Calculated properties

Crystal  Symmetry  Functional  Remark  Result
GaIn2Pd4Ca  R-3m  r2SCAN meta-GGA  -  unsigned quadrupole coupling constant (QCC) of In 193 MHz; highest-frequency In NQR line 32.1 MHz; Ga-site Vzz -5.51 ×10²¹ V/m²; quadrupole asymmetry parameter for gallium 0.00; unsigned quadrupole coupling constant (QCC) of Ga 22.8 MHz; highest-frequency Ga NQR line 11.4 MHz
VMn2Ru3  P4/mmm  r2SCAN meta-GGA  -  interband part of Im ε(ω) at a photon energy of 0.5 eV 58; interband part of Im ε(ω) at a photon energy of 0.75 eV 54; interband part of Im ε(ω) at a photon energy of 1 eV 58; interband part of Im ε(ω) at a photon energy of 1.25 eV 48; interband part of Im ε(ω) at a photon energy of 1.5 eV 42; interband part of Im ε(ω) at a photon energy of 2 eV 40
NdCo4B4  P42/n  r2SCAN meta-GGA  -  Co-site Vzz -2.14 ×10²¹ V/m²; quadrupole asymmetry parameter for cobalt 0.80; unsigned quadrupole coupling constant (QCC) of Co 21.8 MHz; highest-frequency Co NQR line 4.35 MHz; B-site Vzz 1.18 ×10²¹ V/m²; quadrupole asymmetry parameter for boron 0.54
CuTiF6  P-1  r2SCAN meta-GGA  -  magnetic moment 0.0 μ_B/atom
CaFeO3 (calcium ferrate(IV))  R-3c  r2SCAN+U  -  magnetic moment 0.8 μ_B/atom
ThCs2Br8  C2/m  r2SCAN+rVV10  -  occupied Br 4p band centre relative to the VBM -1.48 eV
SrRh4As2  P42/mnm  r2SCAN meta-GGA  -  volume per atom 17 Å³ per atom
Ba2In2O5 (barium indate)  I-42m  r2SCAN meta-GGA  -  unsigned quadrupole coupling constant (QCC) of In 225 MHz; highest-frequency In NQR line 34.5 MHz
cubic Laves phase Rh2Y  -  r2SCAN meta-GGA  metallic, and in good metals electrons carry most of the heat  electronic thermal conductivity from the Wiedemann–Franz law at 300 K 30 W/(m·K); bulk modulus divided by modulus of rigidity 2.53; longitudinal sound velocity 5.24 km/s; transverse sound velocity 2.66 km/s; average elastic wave velocity vm 2.98 km/s; TD 342 K; glass limit of κ_lat 0.87 W/(m·K)
BiAsO3  P21/c  r2SCAN+rVV10 shifted to the HSE06 gap  -  refractive index at 589 nm at 51° to the c axis 2.29; real part of the refractive index at 589 nm with the electric field 14° off the a axis 2.32; refractive index along the b axis at 589 nm 2.33
CaLaPtCu  F-43m  r2SCAN meta-GGA  -  E_f -0.6 eV atom⁻¹
MgCuCeS3  P21/m  r2SCAN meta-GGA  -  Bader volume averaged over Ce sites 19.9 Å3; Bader volume averaged over Cu sites 11.9 Å3; Bader volume averaged over Mg sites 5.7 Å3; Bader volume averaged over S sites 27.3 Å3